[r2SCAN+D3(BJ)+SOC] Cs3IrH6 [Fm-3m], (110) surface, 12.7 Å film: ionization energy = 2.8 eV
[r2SCAN] Cs2 S4 Sr1 Zn2 [C2/m], (010) slab, thickness t = 4.1 Å: ionization energy = 4.0 eV
[r2SCAN+D3(BJ)] Ag1 S1 Sr1 Te2 Y1 [Cmcm], (010) slab, thickness t = 7.1 Å: ionization energy = 4.0 eV
[HSEsol] Sb6 Se2 Te7 [Cm], freestanding sheet, 1-layer-thick film (remark: doubtful): ionization energy = 5.2 eV
[PBEsol] Ag2 Mg1 S4 Si1 [I4̄2m], (100) slab, thickness t = 5.5 Å: ionization energy = 5.7 eV
[HISS] S1 Sb4 Te5, freestanding sheet (remark: doubtful): ionization energy = 5.3 eV
[r2SCAN] Se10 Sn2 Ti1 Zr2 [C2/m], freestanding sheet, 2-layer stack: ionization energy = 6.0 eV
[N12-SX] Ca1 K2 S4 Sn2 [C2/m], (010) slab, thickness t = 6.0 Å: ionization energy = 4.4 eV
[HSE06] F5 K1 Rb4 [I4/mmm], (100) slab, thickness t = 7.9 Å: ionization energy = 6.8 eV
[HSE06] Cd2 Hg1 Mg1 Te4 [P3m1], (112̄0) slab, thickness t = 9.2 Å: ionization energy = 5.9 eV
[PBEsol] S2 Sn1 Zn1, freestanding sheet (remark: doubtful): ionization energy = 5.9 eV
[HISS] Cd1 Mg2 S2 Se1 [Cmc2₁], (010) slab, thickness t = 10.7 Å: ionization energy = 7.1 eV